With r²SCAN+rVV10, we obtain for ZnBe3Se4 in P-4m2 (temperature: 300) a lattice thermal conductivity along c at 300 K by the Boltzmann equation in r2SCAN of 17.08 W/(m K).